Simulation summary

r2SCAN run on AuGaGeO5 (space group P-1, no. 2) finished: magnetic moment = 0.00 μ_B/atom
r2SCAN run on MnNbMo6S16 (space group P-6m2) finished: elastic shear modulus = 26 GPa, Young's modulus = 64 GPa